Calculated properties

Compound & System & Functional & Remark & IR intensity per cell with the field normal to the surface [km/mol] \\
\hline
OH-terminated α-cristobalite SiO2(101) with 4.9 single Si-OH groups per nm² & band of the Mo-N stretch of NH bonded to Mo and N (one mode per cell) at the reacting site after the step O-MoCl4* + N2H4 → O-MoCl3(NHNH2)* + HCl (earlier: MoCl5 binds at O-H and loses Cl as HCl), lateral cell size 1.6 nm² & GGA-PBEsol & not checked against measurements; the product may have lower forms & 9.0 \\